First-principles data

At the r2SCAN+rVV10 level, orthorhombic Ta3MoSiP3 (Pmm2) shows a formation energy of -0.8 eV/atom.

At the r2SCAN+U level, monoclinic copper nickel fluoride (CuNiF5) (C2) shows a formation energy of -1.9 eV/atom.

According to r2SCAN, SrP2O6 (Pc) has a formation energy of -2.7 eV/atom. In experiments on SrP2O6 (phase not stated), the formation enthalpy is -587.5 kcal/mol (derived from vapour pressure data, Knudsen effusion).

According to r2SCAN, orthorhombic Zr2ON2 (Fddd) has a formation energy of -2.2 eV/atom.